Calculated properties

| Compound | Symmetry | System | Method | Result |
|---|---|---|---|---|
| intermetallic Pd2Pt8Zn | C2/m | interstitial carbon (C_i) | DFT (r2SCAN) | binding energy of one added C atom -1.63 eV; volume that one added C atom takes up 8.7 Å³; change of the cell's net moment with one C atom added 0.00 μB |
| scandium gallium oxide ScGaO3 | P63cm | scandium-site iron (FeSc) | r2SCAN, against HSE06's band edges | defect's donor level, below the conduction-band bottom 3.57 eV; defect's deepest level, from the nearer band edge 1.42 eV; defect's acceptor level, above the valence-band top 3.80 eV |